Simulation summary

At the HSE06 + SOC level, mobile electrons in monoclinic RhSi3P3 [P2_1] shows a S at carrier concentration 1e+18 cm⁻³ and T = 300 K of -562 μV/K, a S at carrier concentration 1e+19 cm⁻³ and T = 300 K of -366 μV/K, a S at carrier concentration 1e+20 cm⁻³ and T = 300 K of -184 μV/K and a S at carrier concentration 1e+21 cm⁻³ and T = 300 K of -57 μV/K.